Calculated properties

Q: What does r2SCAN+D4 give for SbSe(0001) surface (#166)?
A: The WF is 5.6 eV.

Task: estimate the r2SCAN result for the (10-10) surface of Ti6O2N (P-31m).
Answer: WF 3.2 eV

Task: estimate the r2SCAN result for W<sub>2</sub>MnB<sub>4</sub>(015) surface (#71).
Answer: WF 4.9 eV

Task: estimate the r2SCAN result for LaZr<sub>2</sub>CN<sub>2</sub>(01-11) surface (#164).
Answer: WF 1.4 eV

Q: What does r2SCAN give for Co<sub>3</sub>Ni<sub>2</sub>BeGe<sub>3</sub>(10-10) surface (#193)?
A: The WF is 4.9 eV.

Task: estimate the PBEsol result for Ir<sub>4</sub>BeB<sub>2</sub>P(102) surface (#140).
Answer: WF 5.2 eV

Task: estimate the r2SCAN result for BaPdPt<sub>2</sub>(0001) surface (#194).
Answer: WF 2.2 eV

Task: estimate the r2SCAN result for FeRuIrGe(10-1) surface (#11).
Answer: WF 4.8 eV

Q: What does r2SCAN give for the (110) surface of Nb4SiS4 (I4/mcm)?
A: The WF is 5.6 eV.

Task: estimate the r2SCAN result for the (310) surface of HfZr4N4 (I4/m).
Answer: WF 2.7 eV

Task: estimate the r2SCAN result for the (10-11) surface of GaRe2O6 (P-31m).
Answer: WF 5.4 eV

Task: estimate the optB86b-vdW result for the (100) surface of BiTeSe4 (P2/m).
Answer: WF 5.8 eV

Q: What does r2SCAN+rVV10 give for NaSnTe(0001) surface (#164)?
A: The WF is 3.7 eV.

Task: estimate the r2SCAN result for cobalt monoboride(111) surface (#63).
Answer: WF 5.3 eV

Q: What does r2SCAN give for Sr<sub>2</sub>RhH<sub>6</sub>(210) surface (#225)?
A: The WF is 2.3 eV.

Task: estimate the r2SCAN result for CoGe<sub>4</sub>As<sub>2</sub>(0001) surface (#164) (no spin).
Answer: WF 4.8 eV

Q: What does r2SCAN give for Zr<sub>2</sub>W<sub>3</sub>Os(02-21) surface (#166)?
A: The WF is 4.3 eV.

Q: What does r2SCAN give for YGe<sub>3</sub>(111) surface (#63)?
A: The WF is 3.7 eV.

Task: estimate the r2SCAN result for monoclinic Nb<sub>12</sub>O<sub>29</sub>(20-1) surface.
Answer: WF 3.5 eV

Task: estimate the r2SCAN result for the (310) surface of Ti4Os5Ge (C2/m).
Answer: WF 4.2 eV

Q: What does r2SCAN give for Ta<sub>5</sub>W<sub>4</sub>C<sub>10</sub>(2-10) surface (#2)?
A: The WF is 4.0 eV.

Q: What does r2SCAN give for thorium monosilicide(010) surface (#63)?
A: The WF is 2.7 eV.

Q: What does r2SCAN give for Nb<sub>5</sub>C<sub>4</sub>H(001) surface (#87)?
A: The WF is 3.6 eV.

Task: estimate the r2SCAN result for MgMo<sub>5</sub>Zn<sub>4</sub>Ga<sub>10</sub>(312) surface (#87).
Answer: WF 4.3 eV